optB86b-vdW gives NiSe$_2$ (P6$_3$/mmc) a density of states within about 0.2 eV of the Fermi energy of 0.574 states/eV per atom. DFT-r2SCAN predicts that CsAuZnSe$_2$ (Cmme) has a volume per atom of 29.3 Å3/atom. WC gives bcc Pt a density of states within about 0.2 eV of the Fermi energy of 0.954 states/eV per atom and an average Fermi velocity of 6.896 10⁵ m/s. r²SCAN-L gives In$_3$P$_2$Sb (I4/mmm) (under 1 GPa pressure) a volume per atom of 23.3 Å3/atom. DFT-PBEsol predicts that Nb4TiC3 (P63/mmc) (at 4 GPa) has a density of states within about 0.4 eV of the Fermi energy of 0.661 states/eV per atom. DFT-PBEsol predicts that W$_2$Ir$_4$CuNi (P4/nmm) (+3% equibiaxial strain in (001)) has a volume per atom of 14.1 Å3/atom. DFT-PBEsol gives Sr$_5$BiPO$_2$ (Cm) a volume per atom of 27.2 Å3/atom. DFT-PBEsol gives Na$_2$BeGeSb$_2$ (P3m1) an E$_{form}$ of -0.16 eV per atom. DFT-PBEsol gives Li7BiO6 (R3) (on the lattice of Li7NbO6) (remark: doubtful) a m$_h$* (harmonic average over directions) of 3.051 m₀. r²SCAN+D3(BJ) predicts that FeI4 (I-42m) has a density of states within about 0.2 eV of the Fermi energy of 0.814 states/eV per atom, a spin polarization near the Fermi level of 78.15 %, a modulus of rigidity (Hill average) of 2.93 GPa, a VRH-averaged elastic modulus E of 8.15 GPa, a C$_{11}$ of 15.65 GPa and a C$_{12}$ of 9.24 GPa. M06 gives Mg3Zn3Se4Te2 (P3m1) a calculated band gap of 2.46 eV. DFT-PBEsol predicts that Fe3Au8 (C2/m) (remark: without LO-TO splitting) has an ω$_{max}$(Γ) of 178 1/cm.